Task: estimate the r²SCAN+rVV10 result for the band of the C-C stretch of CH2 bonded to C and Si (mixed with the C-C stretch of CH3 bonded to C; rock of CH3 bonded to C; one mode per cell) at the reacting site after the step O-H* + Si(nPr)Cl3 → O-Si(nPr)Cl2* + HCl on SiO2(101) (α-cristobalite, 4.9 single silanols/nm²) (1.6 nm² cell) (remark: such values missed their lab check in r2SCAN+rVV10; the product may have lower forms).
Answer: harmonic normal-mode frequency 912 cm-1 and harmonic wavenumber ν̃ of the deuterated analogue (D instead of H) 723 cm-1

Q: What does r²SCAN+rVV10 give for the band of the C-C stretch of CH3 bonded to C (mixed with the skeletal bend at SiH2 bonded to N and O; bend of OH bonded to Ga and In; the 3rd highest in wavenumber of 3 such; one mode per cell) at the reacting site before the step O-H* + O-SiH2(NHtBu)* → (O)2SiH2* + tBuNH2 (earlier: SiH2(NHtBu)2 binds at O-H and loses NHtBu as tBuNH2) on amorphous InGaZnO4 with 6.9 OH per nm² (1.2 nm² cell) (remark: such values missed their lab check in r2SCAN+rVV10; one small patch, and a learned potential made the glass)?
A: The harmonic normal-mode frequency is 740 cm-1.